Simulation summary

We ran revTPSS on cubic V₃Si and found that its m_spin(V) is 0.04 μ_B.
We ran LAK on ferroelectric Sn₂P₂S₆ (remark: it relaxed far from the starting structure) and found that its computed Eg is 2.68 eV.
We ran DFT (PBEsol) on cubic Cs₂AgBiBr₆ and found that its E_form is -1.12 eV/atom.
We ran B3LYP on CdCr₂Se₄ spinel and found that its rigidity modulus μ of the isotropic aggregate is 29.7 GPa, its E (polycrystalline average) is 77.4 GPa, its effective isotropic Poisson ratio is 0.302, its C11 is 92.4 GPa, its C12 is 51.5 GPa and its C13 is 51.5 GPa.